At the SCAN level, CdHgSSe in R3m (-3% biaxial strain in the (0001) plane) (remark: doubtful: so small a gap may close between the k-points) shows a calculated band gap of 0.0 eV.
At the HSE06@PBE level, rhombohedral Li2TaNbO6 in R-3 (at a pressure of 8 GPa) shows a calculated band gap of 4.9 eV.